Simulation summary

Cu7Ge2 (No. 189), (10-11)-oriented surface by PBEsol => surface energy σ 1.08 J/m^2
KAg3Au2 (No. 191), (20-21)-oriented surface by r2SCAN => surface energy σ 0.71 J/m^2
Tm5S7 (No. 12), (31-1)-oriented surface by r²SCAN+rVV10 => surface energy σ 0.88 J/m^2
MgTi2N3 (No. 71), (010)-oriented surface by r2SCAN => surface energy σ 1.27 J/m^2
Al2SnSe (No. 122), (111)-oriented surface by r2SCAN (remark: may be polar) => surface energy σ 0.62 J/m^2
Cs4Be2SnGeTe8 (F222), (012) surface by r²SCAN+rVV10 => surface energy σ 0.20 J/m^2
CaPb5 (No. 65), (061)-oriented surface by r2SCAN => surface energy σ 0.37 J/m^2
SrBeI4 (I41/amd), (100) surface by r²SCAN+rVV10 => surface energy σ 0.16 J/m^2